Simulation summary

| Compound | Space group | Case | Functional | Remark | Result |
|---|---|---|---|---|---|
| LaAgCdAs2 | P3m1 | - | SCAN+rVV10 | - | directionally averaged hole effective mass (harmonic mean) 0.181 m_e |
| ScMo2B4 | Immm | - | WC | - | theoretical band gap Eg 0.00 eV |
| NiAs-type SnCu | - | -2.4% biaxial strain in the (10-10) plane | PET-OMAD-S (machine-learned potential) | without LO-TO splitting | highest phonon wavenumber at q = 0 (without LO–TO splitting) 269 1/cm |
| Be2Zn2Te3S | Pm | - | r²SCAN | - | mean separation ⟨d⟩ between tellurium and its 4 closest neighbors 2.546 Å; mean separation ⟨d⟩ between sulfur and its 4 closest neighbors 2.276 Å |
| rhombohedral perovskite KNbO3 | - | +1.5% uniaxial strain along [1-100], other dimensions held | DSH | - | theoretical band gap Eg 4.72 eV |
| In2Ga4P3Sb3 | P3m1 | - | r²SCAN | - | density ρ 5.076 g/cc; average nearest-neighbor distance 2.502 Å; cell length a 4.199 Å; lattice constant c 20.71 Å; mean distance between the antimony site and the 4 closest atoms 2.658 Å |
| Zr2NbIr | Ama2 | - | HSE06 | - | volume 18.6 Å3/atom |
| Li2MgI4 | C2/m | - | LC-ωPBE | without LO-TO splitting | highest phonon wavenumber at q = 0 (without LO–TO splitting) 332 1/cm |
| Hg4CdSe2Te3 | Imm2 | +1% biaxial strain in the (010) plane | r²SCAN | - | E_strained − E_unstrained 1.358 meV/atom; average in-plane stress (tensile positive) 0.668 GPa |
| ZrNi6Al | P4/mmm | -3% biaxial strain in the (110) plane | EAM (force field) | without LO-TO splitting | highest phonon wavenumber at q = 0 (without LO–TO splitting) 362 1/cm |
| ScRhPt2 | P4/mmm | +2% uniaxial strain along [100], other dimensions held | PET-OMat-S (machine-learned potential) | - | frequency of the lowest Γ-point optical mode (negative values denote imaginary frequencies) 112.9 1/cm |
| Mg2Y2ZnAu3 | I4mm | - | vdW-DF | - | DOS within ~0.2 eV of EF 0.544 states/eV per atom |